[DFT (r2SCAN)] low-density a-InGaZnO₄ model with ρ = 4.75 g·cm⁻³, O atom (bonded to 2 In, 1 Ga and 1 Zn; 2.69 Å from the defect) at an O vacancy holding two H (charge +2; as one H on metal and a hydroxyl; the missing O was bonded to 2 In, 1 Ga and 1 Zn; nearest metals Ga at 1.9 Å, In at 2.2 Å, In at 2.6 Å, Zn at 2.6 Å and Zn at 3.5 Å) (remark: such values missed their lab check; a learned potential made the glass; the sign means little, as η is near 1): nuclear quadrupole coupling constant C_Q of ¹⁷O = -3.23 MHz, ηQ = 0.93